Simulation summary

compound & symmetry & case & method & remark & result \\
\hline
the aqueous cleavage of the Si-O bond of Si(OH)3-OB(OH)3⁻ (a cluster model of borosilicate glass) by OH⁻ & - & 3 further explicit waters, etchant at 1 mol/L, an alternative to the lowest path found, associative path & PBE0-D3(BJ)/SMD//B3LYP-D4 & this method missed its lab check; continuum solvation is poor at so high a charge & Gibbs free energy of activation ΔG‡ at 25 °C for the greatest climb from the reactants or any previously reached minimum 72.0 kJ/mol \\
tetragonal P42/nmc Hf0.5Zr0.5O2 co-doped with Ta on 3.12% of cation sites and N on 1.56% of anion sites & - & zero stress, one Zr16Hf15TaO63N special quasirandom structure (SQS) & r2SCAN+rVV10 & not checked against measurements & calculated electronic band gap (counting any defect levels) 4.3 eV \\
gas-phase ion-pair formation e⁻ + Hacnac → CH3NHC(CH3)CHCO⁺ + CH3⁻ + e⁻ & - & parent molecule: 4-methylamino-3-penten-2-one & ωB97M-V//ωB97X-D3(BJ) & not checked against measurements & thermochemical threshold at 0 K 9.04 eV \\
surface reaction SiH4_ads + F_ads → SiH3_ads + HF_ads on Si-terminated Mo3Si(110) & - & - & harmonic transition-state theory on rev-vdW-DF2 & this method missed its lab check on barriers & log10(k_f/s⁻¹) at 200 °C, per site at unit coverages -3.7; log10(k_f/s⁻¹) at 300 °C, per site at unit coverages -0.7; log10(k_f/s⁻¹) at 400 °C, per site at unit coverages 1.4; log10 of the reverse reaction rate per site in s⁻¹ at unit coverages and 300 °C 8.1 \\
gaseous Mo(OH)3 & - & name: trihydroxomolybdenum & r2SCAN-D4//ωB97X-D3(BJ) & not checked against measurements & vertical ionisation energy (VIE) 8.14 eV; vertical electron affinity 0.46 eV; adiabatic electron affinity E_ea 0.72 eV; vertical detachment energy of the anion 0.81 eV \\
amorphous In-Ga-Zn-O (In:Ga:Zn = 2:1:1) & - & O atom (bonded to 1 Ga and 3 Zn; 2.33 Å from the defect) at interstitial H (charge -1; as H on metal; nearest metals In at 1.8 Å, Zn at 1.9 Å, Zn at 1.9 Å, Zn at 2.3 Å and Ga at 3.2 Å) & DFT (r2SCAN) & such values missed their lab check; a learned potential made the glass; usually not the lowest form at this charge & ¹⁷O QCC (C_Q) 3.73 MHz; EFG tensor asymmetry 0.43 \\
gas-phase reaction SnMe3(OMe) → SnMe3 + OMe & - & - & ωB97M(2)//PBE0-D3(BJ) & not checked against measurements & BDE at 298 K 347.0 kJ/mol \\
low-k organosilicate glass (SiCOH) with a 1:3 CH3:Si ratio (Si30C10O55H30 supercell) & - & one NO molecule, at the limiting constriction of one model cell, a ring with 12 Si and 12 O, centered 1.24 Å from the closest atom of the gas-free glass, tightest contact O–H at 2.21 Å & r2SCAN+rVV10 & the glass is a bond-switching model; the search can miss sites where the gas takes an electron or reacts; the top is approximate, as no saddle converged & hop distance over the barrier 3.4 angstrom; maximum net host-atom displacement Δr_max for the jump 1.6 angstrom; diffusion barrier of that individual hop from its less stable site, with coarser settings 0.01 eV; single-hop migration barrier from the deeper site (coarser settings) 0.53 eV \\
Si dangling bond (backed by two N and one O) with B in place of the Si near the interface of Si4O5N2 on Si(001) & - & 4.1 Å into the a-Si4O5N2 from interface 1 & hybrid DFT (HSE06) & one site in one model & net spin polarization N↑ − N↓ in charge state 0 0.00 μB; d(B–O), shortest bond of the B atom, q = 0 1.369 angstrom; Q(B) from IAO analysis, charge state 0 0.56 e \\
adsorbed SiHI2 on Si-terminated NiSi2(111) & - & - & rev-vdW-DF2 & this method missed its lab check & formation energy taking HI(g), SiH4(g) and H2(g) as reference states -2.48 eV \\
gas-phase dissociative ionization e⁻ + Ta(NMe2)2 → Ta(NMe2)⁺ + NMe2 + 2 e⁻ & - & - & ωB97M-V//ωB97X-D3(BJ) & not checked against measurements; a ground state's spin is unsure & thermochemical threshold at 0 K 10.54 eV \\
bare Ir(111) surface & - & reaction Me* → CH2* + H* (ligand's decomposition on a metal; following CH4 → Me* + H), in-plane supercell area 1.02 nm² & r2SCAN+rVV10 & - & QTAIM (Bader) charge of the reacting C atom at the transition state -0.25 e; QTAIM (Bader) charge of the reacting H atom at the transition state 0.02 e \\
XeF2 on the hydroxylated (001) facet of anatase-phase TiO2 carrying 4.7 terminal OH groups per nm² & - & coverage 0.78 per nm², reacted: split into Xe (unbound) and 2 × F (on Ti), 2 Xe-F bonds opened & ωB97M-V//r2SCAN+rVV10 & not checked against measurements; the real surface's reconstruction is left out; other products may be lower & reactive adsorption energy from the gas (negative if exothermic) -2.23 eV \\
VHfP & Pnma & r²SCAN geometry, b < a < c setting & DFT (r2SCAN) & - & average carrier speed at the Fermi level 3.56 ×10⁵ m/s \\
amorphous Ta2O5 with 4.7 OH per nm² & - & reaction [C5H13O2Si]* + Ru(tmm)(CO)3 → [C5H13O2Si]Ru(tmm)(CO)2* + CO (Ru(tmm)(CO)3 = tricarbonyl(trimethylenemethane)ruthenium) at a full inhibitor layer of trimethoxy(propyl)silane (bound by Si(nPr)(OMe)3 + H* → SiC5H13O2* + CH4O; 1.6 per nm²), less one molecule per cell,, 1.27 nm² cell & rev-vdW-DF2//r2SCAN+rVV10 & not checked against measurements; one patch of a glass that a learned potential made; the slab has a lower form & energy change of reaction from isolated reactants to adsorbed products 0.82 eV; ΔE, separated reactants → separated products 1.12 eV \\
(100) surface of δ-ZnCl2 & - & top Zn atom (originally bonded to 4 Cl) carrying 2 C2H5 (the surface has 2 Cl fewer), 1.82 nm² slab cell & r2SCAN+rVV10 & a state may be metastable & q_Bader(Zn) 1.02 e; summed ligand Bader charge -0.73 e; outward shift of the Zn atom 0.24 angstrom; shortest bond distance from the Zn atom to the surface 2.31 angstrom; residual coordination number of the Zn atom to the surface 2 \\